Computed values

r2SCAN gives Sc$_{3}$Co$_{2}$Ge$_{3}$ (space group Cmcm, orthorhombic) (ε$_{biax}$ = +2% in the (001) plane, all other strains zero) an average DOS within approximately ±0.4 eV of the Fermi level of 0.626 states/eV per atom, an E(ε) − E(0) of 10.88 meV atom⁻¹ and a mean in-plane stress σ$_{∥}$ (positive = tensile) of 5.309 GPa. PBE gives klockmannite cupric selenide (space group P6$_{3}$/mmc, hexagonal) (+1.5% (0001) biaxial strain) an average DOS within approximately ±0.4 eV of the Fermi level of 0.394 states/eV per atom, an E(ε) − E(0) of 4.710 meV atom⁻¹ and a mean in-plane stress σ$_{∥}$ (positive = tensile) of 2.464 GPa. PBEsol gives MoNb$_{5}$CN$_{5}$ (space group P3m1, trigonal) (under 8 GPa pressure) an average DOS within approximately ±0.4 eV of the Fermi level of 0.476 states/eV per atom. PBEsol gives Ag5NiSn2 (space group Pm) (+3.6% biaxial strain in the (100) plane) an average DOS within approximately ±0.4 eV of the Fermi level of 0.402 states/eV per atom, an E(ε) − E(0) of 16.58 meV atom⁻¹ and a mean in-plane stress σ$_{∥}$ (positive = tensile) of 4.191 GPa. PBEsol predicts that W$_{2}$Ta$_{2}$Ge$_{3}$Si$_{5}$ (space group Pm, monoclinic) has an average DOS within approximately ±0.4 eV of the Fermi level of 0.256 states/eV per atom. AM05 gives ordered Ta$_{2.5}$Nb$_{2.5}$Si$_{3}$ (space group I$\bar{4}$, tetragonal) (ε$_{biax}$ = +2.4% in the (001) plane, all other strains zero) an average DOS within approximately ±0.4 eV of the Fermi level of 0.420 states/eV per atom. rev-vdW-DF2 predicts that GeSi$_{6}$C$_{7}$ (space group R3m, rhombohedral) (under 1.5 GPa pressure) has an average DOS within approximately ±0.4 eV of the Fermi level of 0.206 states/eV per atom. PBE predicts that ScTaMn$_{4}$ (space group P$\bar{6}$m2, hexagonal) has an average DOS within approximately ±0.4 eV of the Fermi level of 1.270 states/eV per atom. PBEsol predicts that Hf$_{2}$TaGeO$_{8}$ (space group Pmm2, orthorhombic) (under 3 GPa pressure) has an average DOS within approximately ±0.4 eV of the Fermi level of 0.177 states/eV per atom. PBE gives ScTaInC (space group P$\bar{6}$m2, hexagonal) (P$\bar{6}$m2 ordering, 33% unlike pairs) an average DOS within approximately ±0.4 eV of the Fermi level of 0.377 states/eV per atom. PBEsol gives Mn$_{3}$Ni$_{2}$Si (space group Fd$\bar{3}$m, cubic) an average DOS within approximately ±0.4 eV of the Fermi level of 0.759 states/eV per atom, a spin polarization near the Fermi level of -23.84 % and a largest local spin magnetic moment μ$_{spin}$ of 3.207 Bohr magnetons. PBE predicts that LaYN$_{2}$ (space group P4/mmm, tetragonal) has an average DOS within approximately ±0.4 eV of the Fermi level of 0.112 states/eV per atom and a relative energy vs. C2/m ordering of 35.99 meV atom⁻¹. LDA predicts that CoNi$_{3}$Si$_{8}$ (space group R$\bar{3}$m, rhombohedral) has an average DOS within approximately ±0.4 eV of the Fermi level of 0.205 states/eV per atom. PBE gives nickel diarsenide (NiAs$_{2}$) (space group Pa$\bar{3}$, cubic) (fixed PtAs$_{2}$ cell) an average DOS within approximately ±0.4 eV of the Fermi level of 0.428 states/eV per atom. r2SCAN predicts that Ni$_{4}$B$_{3}$ (space group Pnma, orthorhombic) (-1% (001) biaxial strain) has an average DOS within approximately ±0.4 eV of the Fermi level of 0.322 states/eV per atom, an E(ε) − E(0) of 2.270 meV atom⁻¹ and a mean in-plane stress σ$_{∥}$ (positive = tensile) of -4.472 GPa. PBE+D3(BJ) gives CuInI4 (space group R-3m) (-3% biaxial strain in the (0001) plane) an average DOS within approximately ±0.4 eV of the Fermi level of 0.722 states/eV per atom, an E(ε) − E(0) of 9.676 meV atom⁻¹ and a mean in-plane stress σ$_{∥}$ (positive = tensile) of -1.800 GPa. PBEsol gives CrSSe (space group P3m1, trigonal) (+1% (0001) biaxial strain) an average DOS within approximately ±0.4 eV of the Fermi level of 0.570 states/eV per atom, a spin polarization near the Fermi level of 73.53 % and a largest local spin magnetic moment μ$_{spin}$ of 2.571 Bohr magnetons. r2SCAN+rVV10+SOC gives PbSiCSn (space group P3m1, trigonal) an average DOS within approximately ±0.4 eV of the Fermi level of 0.324 states/eV per atom. rev-vdW-DF2 predicts that Ti$_{5}$NbN$_{6}$ (space group P$\bar{3}$m1, trigonal) (+2.25% strain along the [1$\bar{1}$00] axis, no transverse cell relaxation) has an average DOS within approximately ±0.4 eV of the Fermi level of 0.457 states/eV per atom. LDA predicts that W$_{2}$MoReS$_{8}$ (space group P$\bar{6}$m2, hexagonal) has an average DOS within approximately ±0.4 eV of the Fermi level of 0.253 states/eV per atom and a largest local spin magnetic moment μ$_{spin}$ of 0.000 Bohr magnetons. PBEsol gives PdNiSi$_{2}$ (space group P2$_{1}$/m, monoclinic) (+0.75% (001) biaxial strain) an average DOS within approximately ±0.4 eV of the Fermi level of 0.286 states/eV per atom, an E(ε) − E(0) of 1.466 meV atom⁻¹ and a mean in-plane stress σ$_{∥}$ (positive = tensile) of 2.413 GPa. WC predicts that Nb$_{6}$CN$_{2}$ (space group P312, trigonal) has an average DOS within approximately ±0.4 eV of the Fermi level of 0.368 states/eV per atom. PBE predicts that Ag$_{3}$CuIn$_{8}$ (space group C222, orthorhombic) (-2.4% strain applied along the [100] axis) has an average DOS within approximately ±0.4 eV of the Fermi level of 0.401 states/eV per atom and a uniaxial tensile stress (negative in compression) of -0.559 GPa. PBEsol gives Ge$_{3}$C$_{2}$S$_{2}$ (space group P3, trigonal) (ε$_{biax}$ = +3% in the (0001) plane, all other strains zero) an average DOS within approximately ±0.4 eV of the Fermi level of 0.190 states/eV per atom, an E(ε) − E(0) of 3.918 meV atom⁻¹ and a mean in-plane stress σ$_{∥}$ (positive = tensile) of 1.210 GPa. PBE gives Ta$_{2}$HfN$_{3}$ (space group P$\bar{6}$m2, hexagonal) an average DOS within approximately ±0.4 eV of the Fermi level of 0.366 states/eV per atom. rev-vdW-DF2 gives MoSn$_{3}$S$_{8}$ (space group R$\bar{3}$m, rhombohedral) (-1.2% (11$\bar{2}$0) biaxial strain) (remark: doubtful: differences from other cells or methods may come from unequal k-meshes, smearings or other settings) an average DOS within approximately ±0.4 eV of the Fermi level of 0.423 states/eV per atom, a spin polarization near the Fermi level of 24.46 % and a largest local spin magnetic moment μ$_{spin}$ of 0.971 Bohr magnetons. optB88-vdW gives CrMn$_{3}$O$_{8}$ (space group C2/m, monoclinic) (-0.8% strain applied along the [001] axis) an average DOS within approximately ±0.4 eV of the Fermi level of 0.314 states/eV per atom, a spin polarization near the Fermi level of -36.63 % and a largest local spin magnetic moment μ$_{spin}$ of 2.470 Bohr magnetons. r2SCAN predicts that LaThRu$_{6}$B$_{4}$ (space group P6/mmm, hexagonal) (-2% (10$\bar{1}$0) biaxial strain) has an average DOS within approximately ±0.4 eV of the Fermi level of 0.648 states/eV per atom, an E(ε) − E(0) of 13.75 meV atom⁻¹ and a mean in-plane stress σ$_{∥}$ (positive = tensile) of -8.476 GPa. WC predicts that MnFe2Ni9 (space group P-3m1) (+1.5% biaxial strain in the (0001) plane, other dimensions held) has an average DOS within approximately ±0.4 eV of the Fermi level of 0.838 states/eV per atom, a spin polarization near the Fermi level of -35.96 % and a largest local spin magnetic moment μ$_{spin}$ of 3.163 Bohr magnetons. r2SCAN predicts that HfTaC2 (space group P2/m) (+3.6% uniaxial strain along [100], other dimensions held) has an average DOS within approximately ±0.4 eV of the Fermi level of 0.252 states/eV per atom. PBEsol gives Zr$_{3}$Al$_{3}$C$_{5}$ (space group P6$_{3}$/mmc, hexagonal) (+2% (0001) biaxial strain) an average DOS within approximately ±0.4 eV of the Fermi level of 0.100 states/eV per atom, an E(ε) − E(0) of 14.10 meV atom⁻¹ and a mean in-plane stress σ$_{∥}$ (positive = tensile) of 9.079 GPa. PBEsol gives trisilver arsenide (Ag$_{3}$As) (space group P6$_{3}$cm, hexagonal) (+3% (0001) biaxial strain) an average DOS within approximately ±0.4 eV of the Fermi level of 0.229 states/eV per atom, an E(ε) − E(0) of 12.20 meV atom⁻¹ and a mean in-plane stress σ$_{∥}$ (positive = tensile) of 3.644 GPa.